Gd2TiN3 (Immm), +2% biaxial strain in the (100) plane | PBEsol | a-axis length: 3.223 Å | cell parameter along the b axis: 4.811 Å | unit-cell edge length c: 10.20 Å | calculated density: 8.493 g cm⁻³ | mean nearest-neighbour (NN) spacing: 2.258 Å | shortest Ti nearest-neighbour distance: 2.181 Å
W3MoS4Se4 (Cm), +4.5% shear strain between [001] and [010] | PET-OMat-S+D3(BJ) (machine-learned potential) | energy relative to the unstrained structure: 9.421 meV/atom | shear stress τ: 3.580 GPa